DFT (PBEsol) predicts that Al$_{3}$Ru$_{4}$W (I4/mmm, tetragonal) has an electronic DOS in a window of about ±0.2 eV centered on the Fermi energy of 0.342 states/eV per atom, a Voigt–Reuss–Hill shear modulus of 130.7 GPa, a VRH-averaged elastic modulus E of 334.1 GPa, a C$_{11}$ of 431.8 GPa, a C$_{12}$ of 161.0 GPa and a C$_{13}$ of 163.3 GPa.
DFT (r2SCAN) predicts that B$_{2}$CoMo$_{2}$ (Immm, orthorhombic) has an electronic DOS in a window of about ±0.2 eV centered on the Fermi energy of 0.520 states/eV per atom.
rMS-RPBEl gives Co$_{2}$NiTi (P4/mmm, tetragonal) (at a pressure of 7.5 GPa) an electronic DOS in a window of about ±0.2 eV centered on the Fermi energy of 0.586 states/eV per atom, an average electron speed at the Fermi level of 2.999 10⁵ m/s, a spin polarization P close to the Fermi level of -79.23 % and a maximum local spin moment of 1.152 μ_B.
SOGGA predicts that CoTa (Pm$\bar{3}$m, cubic) ((001) biaxial strain, ε$_{∥}$ = -3%, ε$_{⊥}$ = 0) (remark: not the ground state) has an electronic DOS in a window of about ±0.2 eV centered on the Fermi energy of 1.418 states/eV per atom, an average electron speed at the Fermi level of 3.760 10⁵ m/s, a maximum local spin moment of 0.000 μ_B, an energy difference ΔE with respect to the unstrained lattice of 27.98 meV/atom and an average in-plane stress (tensile positive) of -11.48 GPa.
DFT (PBEsol) gives MgN$_{5}$Zr$_{4}$ (Immm, orthorhombic) (biaxially strained by +3% in the (001) plane) an electronic DOS in a window of about ±0.2 eV centered on the Fermi energy of 0.258 states/eV per atom, an energy difference ΔE with respect to the unstrained lattice of 32.05 meV/atom and an average in-plane stress (tensile positive) of 14.20 GPa.
AM05 gives Co2NiIn2 (R3m) an electronic DOS in a window of about ±0.2 eV centered on the Fermi energy of 1.346 states/eV per atom, a spin polarization P close to the Fermi level of -68.49 % and a maximum local spin moment of 1.518 μ_B.
PBEsol+SOC predicts that AuCuFe2O4 (P-6m2) (-2.4% biaxial strain in the (0001) plane) has an electronic DOS in a window of about ±0.2 eV centered on the Fermi energy of 1.042 states/eV per atom, a maximum local spin moment of 3.268 μ_B and a largest orbital moment magnitude on any atom of 0.049 μ_B.
hybrid DFT (HSE06) gives InGeTe3 (P21/m) an electronic DOS in a window of about ±0.2 eV centered on the Fermi energy of 0.219 states/eV per atom.
hybrid DFT (HSE06) predicts that HfPt$_{4}$ScSi$_{2}$ (Amm2, orthorhombic) has an electronic DOS in a window of about ±0.2 eV centered on the Fermi energy of 0.227 states/eV per atom.
DFT (PBEsol) predicts that B$_{3}$Re (R$\bar{3}$m, rhombohedral) (biaxially strained by -3% in the (0001) plane) has an electronic DOS in a window of about ±0.2 eV centered on the Fermi energy of 0.271 states/eV per atom, an energy difference ΔE with respect to the unstrained lattice of 28.72 meV/atom and an average in-plane stress (tensile positive) of -17.85 GPa.
rVV10 gives Au2TaSe (R-3m) an electronic DOS in a window of about ±0.2 eV centered on the Fermi energy of 0.612 states/eV per atom and an average electron speed at the Fermi level of 3.906 10⁵ m/s.
DFT (r2SCAN) predicts that Au$_{4}$NiY (F$\bar{4}$3m, cubic) (at the lattice parameters of YPdAu$_{4}$) has an electronic DOS in a window of about ±0.2 eV centered on the Fermi energy of 0.668 states/eV per atom.
hybrid DFT (HSE06) predicts that GeMn$_{4}$Nb$_{2}$Si (P4/mmm, tetragonal) has an electronic DOS in a window of about ±0.2 eV centered on the Fermi energy of 0.167 states/eV per atom, a spin polarization P close to the Fermi level of -68.95 % and a maximum local spin moment of 0.761 μ_B.
DFT (PBEsol) predicts that Au$_{2}$Sn$_{2}$Y (P4/nmm, tetragonal) (at the lattice parameters of YCu$_{2}$Sn$_{2}$) has an electronic DOS in a window of about ±0.2 eV centered on the Fermi energy of 0.341 states/eV per atom.
hybrid DFT (HSE06) predicts that trigonal hafnium zirconium tin telluride HfZrSnTe6 (P3m1) ((11-20) biaxial strain, ε = +0.8%) has an electronic DOS in a window of about ±0.2 eV centered on the Fermi energy of 0.112 states/eV per atom.
DFT (r2SCAN) gives Li8Pb (I4/mmm) an electronic DOS in a window of about ±0.2 eV centered on the Fermi energy of 0.355 states/eV per atom, a C$_{11}$ of 38.53 GPa, a C$_{12}$ of 1.47 GPa, a C$_{13}$ of 8.57 GPa, a C$_{33}$ of 44.24 GPa and a C$_{44}$ of 11.36 GPa.
N12-SX predicts that La2SbBr2 (P-3m1) has an electronic DOS in a window of about ±0.2 eV centered on the Fermi energy of 0.282 states/eV per atom.
GFN1-xTB (tight binding) gives Ge7C (Pmm2) (+3% biaxial strain in the (010) plane, other dimensions held) an electronic DOS in a window of about ±0.2 eV centered on the Fermi energy of 0.065 states/eV per atom, an energy difference ΔE with respect to the unstrained lattice of 18.45 meV/atom and an average in-plane stress (tensile positive) of 4.344 GPa.
BLYP predicts that La2Ni3ZnSb4 (P-4m2) (-0.5% uniaxial strain along [110]) (remark: doubtful: the average over energy may be far from the value at the Fermi level itself, and can even change the other way) has an electronic DOS in a window of about ±0.2 eV centered on the Fermi energy of 0.406 states/eV per atom.
DFT-LDA predicts that Ca$_{2}$N$_{2}$Sn (C2/m, monoclinic) (at the lattice parameters of Ca$_{2}$FeN$_{2}$) (remark: doubtful: the average over energy may be far from the value at the Fermi level itself, and can even change the other way) has an electronic DOS in a window of about ±0.2 eV centered on the Fermi energy of 0.142 states/eV per atom.
DFT (r2SCAN) predicts that Ni$_{5}$Sn (C2/m, monoclinic) has an electronic DOS in a window of about ±0.2 eV centered on the Fermi energy of 1.172 states/eV per atom.
DFT (r2SCAN) predicts that CrCu$_{2}$GeSe$_{4}$ (I$\bar{4}$2m, tetragonal) ((001) biaxial strain, ε$_{∥}$ = +3%, ε$_{⊥}$ = 0) has an electronic DOS in a window of about ±0.2 eV centered on the Fermi energy of 0.305 states/eV per atom, a spin polarization P close to the Fermi level of 97.51 % and a maximum local spin moment of 3.786 μ_B.
rev-vdW-DF2 gives S$_{2}$Se$_{4}$V$_{2}$W (Cm, monoclinic) (at the lattice parameters of WMo$_{2}$S$_{2}$Se$_{4}$) an electronic DOS in a window of about ±0.2 eV centered on the Fermi energy of 0.508 states/eV per atom.
DFT (r2SCAN) gives Fe$_{2}$NNiZn (P4/mmm, tetragonal) an electronic DOS in a window of about ±0.2 eV centered on the Fermi energy of 0.419 states/eV per atom, a spin polarization P close to the Fermi level of -64.14 % and a maximum local spin moment of 2.441 μ_B.
HSEsol gives Cr6InP (Pm-3) (on the lattice of Cr6AlP) an electronic DOS in a window of about ±0.2 eV centered on the Fermi energy of 0.501 states/eV per atom, a Voigt–Reuss–Hill shear modulus of 143.9 GPa, a VRH-averaged elastic modulus E of 376.1 GPa, a C$_{11}$ of 529.3 GPa, a C$_{12}$ of 222.7 GPa and a C$_{44}$ of 137.9 GPa.
hybrid DFT (HSE06) gives Co$_{2}$NiSc$_{4}$Zn (R$\bar{3}$m, rhombohedral) an electronic DOS in a window of about ±0.2 eV centered on the Fermi energy of 0.522 states/eV per atom, a Voigt–Reuss–Hill shear modulus of 53.25 GPa, a VRH-averaged elastic modulus E of 137.9 GPa, a C$_{11}$ of 187.6 GPa, a C$_{12}$ of 79.71 GPa and a C$_{13}$ of 69.68 GPa.
hybrid DFT (HSE06) gives As$_{2}$CaCo (P4/nmm, tetragonal) (at a pressure of 6 GPa) an electronic DOS in a window of about ±0.2 eV centered on the Fermi energy of 0.306 states/eV per atom.
DFT (r2SCAN) predicts that Ti2AlN (P63/mmc) (+0.75% biaxial strain in the (11-20) plane) has an electronic DOS in a window of about ±0.2 eV centered on the Fermi energy of 0.459 states/eV per atom, an energy difference ΔE with respect to the unstrained lattice of 1.647 meV/atom and an average in-plane stress (tensile positive) of 2.758 GPa.
DFT (PBEsol) gives Ga$_{7}$Pt$_{2}$Sc (I4/mmm, tetragonal) ((110) biaxial strain, ε$_{∥}$ = +2.4%, ε$_{⊥}$ = 0) an electronic DOS in a window of about ±0.2 eV centered on the Fermi energy of 0.289 states/eV per atom and an average in-plane stress (tensile positive) of 5.268 GPa.
DFT-LDA gives CIr$_{2}$Ni$_{4}$Sn$_{2}$ (P4/mmm, tetragonal) an electronic DOS in a window of about ±0.2 eV centered on the Fermi energy of 0.640 states/eV per atom.
DFT (PBEsol) gives Pd (biaxially strained by +1.5% in the (111) plane) an electronic DOS in a window of about ±0.2 eV centered on the Fermi energy of 2.216 states/eV per atom, an average electron speed at the Fermi level of 2.961 10⁵ m/s, an energy difference ΔE with respect to the unstrained lattice of 5.333 meV/atom and an average in-plane stress (tensile positive) of 3.966 GPa.
DFT (PBEsol) gives CrFeH (Pmma, orthorhombic) (biaxially strained by -0.75% in the (100) plane) an electronic DOS in a window of about ±0.2 eV centered on the Fermi energy of 0.762 states/eV per atom, an energy difference ΔE with respect to the unstrained lattice of 1.649 meV/atom and an average in-plane stress (tensile positive) of -4.696 GPa.